Computed values

1. BiRu3O9 (P3c1, #158): r²SCAN+rVV10 density 6.85 g/cm³, energy above competing phases 132 meV/atom, cohesive energy 4.74 eV/atom
2. CoNi7 (P-6m2, #187), double counting: fixed, bands: r2scan, kelvin: 600: r²SCAN+DMFT at 600 K with a fixed double counting magnetic ions' share of the states at the poorer edge of the gap by DMFT, taken as 0 if there is no gap or a wide band sets it 0.00 %, mean lasting moment of the Co atoms by DMFT 1.10 μB
3. ScAlB2O6 (C2/c, #15): DFT (r2SCAN) volume 8 Å³/atom
4. SrNiAg (I4/mmm, #139): DFT (r2SCAN) calculated band gap 0.0 eV
5. (001)-oriented HfTi5Cr6Ge6 surface (P21/m, #11): DFT (r2SCAN) surface energy 2.0 J/m2
6. (10-10)-oriented Nb2Mn3Si surface (P63/mmc, #194): DFT (r2SCAN) surface energy 2.4 J/m2
7. Ge2TeS6 (P2, #3): r²SCAN+rVV10 calculated least direct gap 1.77 eV
8. Tl6Se2S (P-3, #147): HSE06+D3 formation energy -0.4 eV/atom
9. Ag2Zn2SiO5 (Ibam, #72): DFT (r2SCAN) magnetic moment 0.0 μB/atom
10. PaFe2 (P63/mmc, #194): DFT (r2SCAN) density 12.03 g/cm³, energy above competing phases -7 meV/atom, cohesive energy 5.26 eV/atom, states at Fermi level 1.41 per eV per atom
11. TiNb2O4 (P-1, #2): r²SCAN+U largest atomic moment 0.70 μB, magnetisation 0.09 T, lead of parallel spins over the best other order 10 meV per magnetic atom
12. CaZnOTe (P63mc, #186): DFT (r2SCAN) formation energy -1.8 eV/atom